{"formula": "CoSn(SO₄)₂", "sg": "No. 2", "xc": "r2SCAN+U", "distance to the next valence band of its spin [eV]": 0.21}
{"formula": "Cu2O(SeO3)", "sg": "P21/c", "xc": "r2SCAN", "distance to the next valence band of its spin [eV]": 0.05}
{"formula": "K₂Co₃V₂O₈(OH)₂", "sg": "No. 12", "xc": "r2SCAN+U", "distance to the next valence band of its spin [eV]": 0.01}
{"formula": "Ca₂GaIrO₆", "sg": "No. 12", "xc": "r2SCAN", "distance to the next valence band of its spin [eV]": 0.15}
{"formula": "La₂GeRuO₈", "sg": "No. 5", "xc": "r2SCAN", "distance to the next valence band of its spin [eV]": 0.38}
{"formula": "BaDyFe₂O₅", "sg": "No. 51", "xc": "r2SCAN+U", "distance to the next valence band of its spin [eV]": 0.00}
{"formula": "Li₄US₄", "sg": "No. 12", "xc": "r2SCAN", "distance to the next valence band of its spin [eV]": 0.47}
{"formula": "Na2PuSe3", "sg": "C2/m", "xc": "r2SCAN+rVV10", "distance to the next valence band of its spin [eV]": 0.03}
{"formula": "CaGdAgS₃", "sg": "No. 12", "xc": "r2SCAN", "distance to the next valence band of its spin [eV]": 0.57}
{"formula": "Ba₂NiPoO₆", "sg": "No. 12", "xc": "r2SCAN+U", "distance to the next valence band of its spin [eV]": 0.13}
{"formula": "Rb(O₂)₃", "sg": "No. 15", "xc": "r2SCAN", "distance to the next valence band of its spin [eV]": 0.00}
{"formula": "La₂NTe", "sg": "No. 66", "xc": "r2SCAN+rVV10", "distance to the next valence band of its spin [eV]": 0.77}
{"formula": "CsMn₃O₆", "sg": "No. 5", "xc": "r2SCAN+U", "distance to the next valence band of its spin [eV]": 1.54}
{"formula": "FeUO4", "sg": "Pca21", "xc": "r2SCAN+U", "distance to the next valence band of its spin [eV]": 0.00}
{"formula": "BiCoO₃", "sg": "No. 62", "xc": "r2SCAN+U", "distance to the next valence band of its spin [eV]": 0.24}
{"formula": "CuMoO₄-III", "sg": "No. 2", "xc": "r2SCAN", "distance to the next valence band of its spin [eV]": 0.00}
{"formula": "Ti₃NbO₈", "sg": "No. 36", "xc": "r2SCAN+U", "distance to the next valence band of its spin [eV]": 2.95}
{"formula": "K₂Cd₂IrO₆", "sg": "No. 12", "xc": "r2SCAN", "distance to the next valence band of its spin [eV]": 0.17}
{"formula": "VP4O12", "sg": "C2/c", "xc": "r2SCAN+U", "distance to the next valence band of its spin [eV]": 0.14}
{"formula": "CuSO₄", "sg": "No. 112", "xc": "r2SCAN", "distance to the next valence band of its spin [eV]": 0.21}
{"formula": "NaPtUS₃", "sg": "No. 63", "xc": "r2SCAN", "distance to the next valence band of its spin [eV]": 0.00}
{"formula": "MgAu(SeO3)2", "sg": "C2/m", "xc": "r2SCAN", "distance to the next valence band of its spin [eV]": 0.99}
{"formula": "Sr₂NiH₅", "sg": "No. 107", "xc": "r2SCAN", "distance to the next valence band of its spin [eV]": 0.57}
{"formula": "K₃Ce₂TiSe₆", "sg": "No. 12", "xc": "r2SCAN+rVV10", "distance to the next valence band of its spin [eV]": 0.00, "distance to the valence top of the other spin [eV]": 1.48}
{"formula": "LiAg₂IrF₈", "sg": "No. 10", "xc": "r2SCAN+rVV10", "distance to the next valence band of its spin [eV]": 0.00}
{"formula": "MgCoP₂O₇", "sg": "No. 5", "xc": "r2SCAN+U", "distance to the next valence band of its spin [eV]": 0.17}
{"formula": "MgVF₅", "sg": "No. 14", "xc": "r2SCAN+U", "distance to the next valence band of its spin [eV]": 0.00}
{"formula": "K₂TlRuBr₆", "sg": "No. 2", "xc": "r2SCAN+rVV10", "distance to the next valence band of its spin [eV]": 0.05}
{"formula": "Na₂SrNpTe₄", "sg": "No. 10", "xc": "r2SCAN+rVV10", "distance to the next valence band of its spin [eV]": 0.17}
{"formula": "CuMn₂V₃(PO₄)₆", "sg": "No. 1", "xc": "r2SCAN+U", "distance to the next valence band of its spin [eV]": 0.62}
{"formula": "orthorhombic Cu₄O(AsO₄)₂", "xc": "r2SCAN", "distance to the next valence band of its spin [eV]": 0.00}
{"formula": "Li₂BaNpF₈", "sg": "No. 5", "xc": "r2SCAN", "distance to the next valence band of its spin [eV]": 0.14, "distance to the valence top of the other spin [eV]": 2.62}